According to the RPA on formation and cohesion (on r2SCAN's orbitals), Ca2OI2 in Ibam has a cohesive energy by the RPA of 3.92 eV per atom and a formation energy by the RPA of -2.34 eV per atom.